antipolar Pbca ZrO$_{2}$ (210) slab in vacuum (8 cation layers), indexed on a 10.1 × 5.3 × 5.1 Å cell, with 3 H2O taken up on each face per 74 Å² cell | r2SCAN+rVV10 (remark: not checked against measurements) | energy with respect to the bulk monoclinic (P21/c) phase and isolated H$_{2}$O at 0 K 202.9 meV per cation | bulk energy difference ΔE, parent phase minus monoclinic (P21/c) phase 21.0 meV per cation